Crystal; Symmetry; Case; Functional; Result
Cd4 Mn5 Sb1 Te8(211); I-4m2; -; r²SCAN+rVV10; surface energy 0.49 J/m2
Al2 La1 Si2(01-12); P-3m1; -; r2SCAN meta-GGA; work function 4.08 eV
Sb3 Sc1 Te6; R-3m; -; HSE06+D3; "calculated least direct gap 0.73 eV; density 6.53 g/cm³; energy above competing phases 11 meV/atom"
As1 Nb6 Sn1; F4_132; -; linear response in r²SCAN; electron-phonon coupling λ 0.96
H4 K2 Pt1; P4/mmm; carriers: electrons; a model fitted to full electron-phonon transport (PBEsol, on bands fitted to HSE06's, with spin-orbit coupling); best power factor with electrons, as a mean over directions, by a model fitted to full matrix elements 3.8 μW/(cm K²)
As1 Co4 K2 Te3; Amm2; -; r2SCAN meta-GGA; formation energy -0.34 eV/atom
Be4 Ge4 Hf3 Lu1(111); Fmm2; -; r2SCAN meta-GGA; surface energy 1.68 J/m2
S4 Se1 Zn5; I-4m2; -; r2SCAN meta-GGA; "lattice thermal conductivity along a at 300 K by the Boltzmann equation in r2SCAN 19.69 W/(m K); lattice thermal conductivity along b at 300 K by the Boltzmann equation in r2SCAN 19.69 W/(m K); lattice thermal conductivity along c at 300 K by the Boltzmann equation in r2SCAN 14.83 W/(m K); free path beyond which half of the heat is carried at 300 K by the Boltzmann equation in r2SCAN 240.1 nm; mean lattice thermal conductivity with one isotope of each element at 300 K by the Boltzmann equation in r2SCAN 18.98 W/(m K); share of the heat-carrying phonons' scattering that is by four-phonon collisions at 300 K by the Boltzmann equation in r2SCAN 14.9 %"